Simulation summary

Mg2Rh3Ge2 (space group R-3m)
functional: DFT (PBEsol)
density of states within about 0.4 eV of the Fermi level: 0.413 states/eV per atom

PtAs (space group P63/mmc), (10-10) surface, 13.4 Å film
functional: EV93
work function: 4.3 eV

Ca2H3Br (space group P-3m1), neutral Ca interstitial, 54-atom cell
functional: DFT (r2SCAN)
net spin moment of the cell: 2 μB
largest spin moment on one atom: 0.228 μB

titanium monoarsenide (TiAs) (space group P213)
functional: DFT (r2SCAN)
energy of formation: -0.9 eV per atom
expt.: TiAs (P63/mmc): formation enthalpy = -35.8 kcal/mol, or -0.776 eV/atom (298 K)

Pt4Au (space group I4/m)
functional: PET-OMAD-S (machine-learned potential)
energy of formation: 0.1 eV per atom

ScInN2 (space group Pmma), (100) surface, 11.3 Å film
functional: DFT (r2SCAN)
remark: doubtful: the gap is so narrow that the bands may be crossed or inverted
calculated band gap: 0.1 eV

Ga3La (010) (space group C2/m), 10.6 Å film
functional: HSEsol
density of states within about 0.2 eV of the Fermi level: 0.305 states/eV per atom

triclinic cupric tungstate (space group P-1), Ti_{Cu} center, 1 in 4
functional: DFT (PBEsol)
remark: not the ground state
density of states within about 0.4 eV of the Fermi level: 0.303 states/eV per atom
spin polarisation near the Fermi level: -50.38 %
net spin moment of the cell: 1 μB
largest spin moment on one atom: 0.301 μB

chalcopyrite CuBSe2 (space group I-42d), Ta_{Cu} center, 1 in 8
functional: hybrid DFT (HSE06)
remark: doubtful: it includes the strain energy of another functional's geometry
substitution energy: 4.1 eV

Sc3SiC (space group Pm-3m), In substituting for Si, 12.5% In
functional: DFT (r2SCAN)
lattice constant a: 4.433 Å
mean distance from the doped site to its 12 nearest neighbours: 3.181 Å
change in volume per atom: 1.026 %

Ga8N2As3PSb2 (space group C2)
functional: PET-MAD-S 1.6 (machine-learned potential)
energy of formation: -0.3 eV per atom

Nb2WSi3C6 (space group P3m1), neutral Nb-on-W antisite, 48-atom cell, from the pure elements
functional: DFT (PBEsol)
defect formation energy: -1.0 eV

α-strontium metasilicate (space group C2/c), Sb_{Si} center (site 2 of 2), 1 in 6
functional: DFT (r2SCAN)
calculated widest gap near the Fermi level: 1.724 eV
calculated gap between filled and empty levels: 1.266 eV

GaInZrSc (space group P4mm)
functional: TASK
density of states within about 0.2 eV of the Fermi level: 0.791 states/eV per atom

In2Ru (space group P4/mmm), neutral In_{i} center, 24-atom cell, In-rich
functional: TPSS
remark: doubtful: it includes the strain energy of another functional's geometry
defect formation energy: 1.4 eV

Ga4Ti2La (100) (space group I4/mmm), 10.3 Å film
functional: hybrid DFT (HSE06)
work function: 4.3 eV

Ag3Cu3Sn2 (space group P4mm), Cd substituting for Sn (next to 4 Ag and 8 Cu), 1 in 8
functional: DFT (PBEsol)
density of states within about 0.4 eV of the Fermi level: 0.266 states/eV per atom

ordered Mg0.25Cd0.75Se0.5Te0.5 (space group P3m1), Cl_{Se} center (site 1 of 4), 1 in 12
functional: DFT (r2SCAN)
remark: doubtful
substitution energy: 0.7 eV

SnPSe3 (space group P21/c), Si_{Sn} center, 1 in 8
functional: DFT (PBEsol)
substitution energy: 1.3 eV

AlCuIrRu (110) (space group P4mm), 8.1 Å film
functional: DFT (r2SCAN)
calculated band gap: 0.0 eV

Ti3Nb3Ir2 (space group R32), neutral Nb vacancy, 32-atom cell
functional: DFT (r2SCAN)
mean outward shift of the defect site's first shell of neighbours: -0.033 Å
largest shift of a host atom: 0.340 Å

barium ferroniobate (Ba2FeNbO6) (space group Fm-3m), neutral V_{Fe} center, 40-atom cell
functional: PBEsol+DMFT
remark: not the ground state
largest lasting moment of a d shell in the paramagnet: 3.904 μB
largest instantaneous moment of a d shell: 4.042 μB

IrFe3Sc2 (space group R-3m), neutral V_{Sc} center, 24-atom cell, from the pure elements
functional: DFT (r2SCAN)
defect formation energy: 4.0 eV

Mo3Nb2Ta (110) (space group Amm2), 7.8 Å film
functional: optB88-vdW
work function: 4.2 eV

Al3NiPt2 (space group R3m)
functional: hybrid DFT (HSE06)
density of states within about 0.4 eV of the Fermi level: 0.347 states/eV per atom

ordered Ba0.5Ca0.5IrN (space group P-4m2), neutral Ir_{i} center, 24-atom cell
functional: r²SCAN+D3(BJ)-ATM+SOC
density of states within about 0.4 eV of the Fermi level: 0.330 states/eV per atom

Mo4W3Ta (010) (space group Immm), 11.2 Å film
functional: r²SCAN+SOC
density of states within about 0.2 eV of the Fermi level: 0.602 states/eV per atom

Al2AgPtTi2 (space group P-6m2)
functional: hybrid DFT (HSE06)
calculated band gap: 0.0 eV

CdC4N2H4Cl2 (100) (space group C2/m), 11.5 Å film
functional: MS-B86bl
remark: doubtful: it includes the strain energy of another functional's geometry
surface energy: 0.0 J/m²

ordered ZnTe0.75S0.25 (space group P-43m)
functional: optB88-vdW
energy of mixing from ZnS and ZnTe in the F-43m structure: 46.75 meV/atom

Co3Si (space group P63/mmc), In substituting for Si, 1 in 6
functional: PBEsol+DMFT
largest lasting moment of a d shell in the paramagnet: 0.465 μB
largest instantaneous moment of a d shell: 1.488 μB

NbPd2Al3 (space group P4/mmm), (101) surface, 11.3 Å film
functional: DFT (LDA)
work function: 4.5 eV